Computed values

r2SCAN gives the (110) surface of TiNbMnRu (space group F-43m) (4.3 Å film) (remark: doubtful) a surface energy γ of 2.25 J/m².
PET-OMAD-S (machine-learned potential) gives Hg3TeSe2 (space group Cmc2_1) a θ_D from elastic constants of 133.4 K.